Cd2SrP2 (P-3m1, trigonal) / r²SCAN / conduction-band density of states effective mass: 0.19 m₀ / electron effective mass in the lightest direction: 0.13 m₀ / largest principal value of the conduction-band effective mass tensor: 0.51 m₀ / CB to CB+1 separation ΔE at the CBM k-point: 0.11 eV / hole density-of-states effective mass: 0.81 m₀ / hole effective mass in the lightest direction: 0.36 m₀
InZn2AgS4 (I-42m, tetragonal) / r²SCAN / ε_s: 9.1
TlSr2BiS4 (Cmmm) / HSE06 / computed band gap E_g: 1.06 eV
YB3O6 (C2) / PBEsol / crystal density: 2.97 g/cc
sodium iodide (P63/mmc, hexagonal) / r²SCAN / crystal density: 3.03 g/cc / cohesion energy: 2.60 eV/atom; vs measured: NaI (Fm-3m): density 3.67 g/cm³, cohesive energy 120.8 kcal/mol (298 K)
Zn2BaGe2O7 (Cmcm, orthorhombic) / r²SCAN / average volume per atom: 15.1 Å³ per atom
rocksalt tantalum(IV) carbide / r²SCAN / crystal density: 14.43 g/cc / formation energy ΔE_cp relative to the most competing phases: -30 meV per atom / cohesion energy: 8.47 eV/atom / D(E_F): 0.30 per eV per atom; vs measured: density 14.49 g/cm³ (NaCl type), cohesive energy 1635 kJ/mol (B1)
AcIr (Pnma) / r²SCAN / average volume per atom: 26.4 Å³ per atom